Compound  Symmetry  System  Functional  Result
CuAsTe  P2_1/m  (100) surface plane  DFT (r2SCAN)  H adsorption energy (r2SCAN) 0.72 eV
CrFe2Pd4  C2/m  (001) surface plane, slab: large  DFT (r2SCAN)  H adsorption energy (r2SCAN) -0.41 eV; O adsorption energy (r2SCAN) 0.55 eV; r²SCAN adsorption energy difference ΔE_H* − ΔE_O* -0.96 eV
Zr3NiO  Cmcm  (010) surface plane  DFT (r2SCAN)  H adsorption energy (r2SCAN) -1.27 eV
Zr9SnTe17  P3m1  (0001) surface plane, slab: large  DFT (r2SCAN)  H adsorption energy (r2SCAN) -0.42 eV; N adsorption energy (r2SCAN) -2.68 eV; r²SCAN adsorption energy difference ΔE_H* − ΔE_N* 2.26 eV
D03 Fe3Co  Fm-3m  (110) surface plane, slab: large  DFT (r2SCAN)  H adsorption energy (r2SCAN) -0.77 eV; N adsorption energy (r2SCAN) -1.03 eV; r²SCAN adsorption energy difference ΔE_H* − ΔE_N* 0.26 eV
Ba2IrCu  R3m  (0001) surface plane  DFT (r2SCAN)  H adsorption energy (r2SCAN) -0.48 eV; r2SCAN-calculated adsorption energy E_ads for CO -0.58 eV; atomic hydrogen adsorption energy minus CO adsorption energy from the r²SCAN meta-GGA 0.10 eV
ZrSiO  P4/nmm  (001) surface plane, slab: large  DFT (r2SCAN)  H adsorption energy (r2SCAN) -0.78 eV
Ni5CdB4  C2/m  (001) surface plane, slab: large  DFT (r2SCAN)  H adsorption energy (r2SCAN) -0.30 eV; r2SCAN-calculated adsorption energy E_ads for CH3 0.79 eV; atomic hydrogen adsorption energy minus CH3 adsorption energy from the r²SCAN meta-GGA -1.09 eV
TiNiPt3Zn3  Pm  (001) surface plane, slab: large  DFT (r2SCAN)  H adsorption energy (r2SCAN) -0.29 eV; S adsorption energy (r2SCAN) -0.99 eV; r²SCAN adsorption energy difference ΔE_H* − ΔE_S* 0.70 eV
Hf2Zr4C4O3  P21/m  (001) surface, slab: large  DFT (r2SCAN)  H adsorption energy (r2SCAN) 0.42 eV
LaIrBr  P-3m1  (0001) surface, slab: large  DFT (r2SCAN)  H adsorption energy (r2SCAN) 0.17 eV; r2SCAN-calculated adsorption energy E_ads for CO -0.03 eV; atomic hydrogen adsorption energy minus CO adsorption energy from the r²SCAN meta-GGA 0.20 eV
hexagonal osmium diboride  -  (10-10) surface plane, slab: large  DFT (r2SCAN)  H adsorption energy (r2SCAN) -0.89 eV; S adsorption energy (r2SCAN) -1.49 eV; r²SCAN adsorption energy difference ΔE_H* − ΔE_S* 0.60 eV